Calculated properties

revTPSS predicts that a neutral Si interstitial in GeSi7 [Pmn21] (32-atom cell, Si-rich) (remark: doubtful: it includes the strain energy of another functional's geometry) has a defect formation enthalpy ΔHf of 3.17 eV.

PET-OMat-S (machine-learned potential) predicts that Arᵢ (q = 0) in Sn₅Ni₅Ta₄ [I-4] (28-atom simulation cell, with respect to the elemental phases) has a defect formation enthalpy ΔHf of 3.53 eV.